Calculated properties

Crystal; Space group; Theory; Result
NO₃Br; Cmc2₁; vdW-DF2; calculated VBM–CBM gap 1.74 eV
KMn2H5; P-62m; r2SCAN; magnetic moment 0.00 μ_B/atom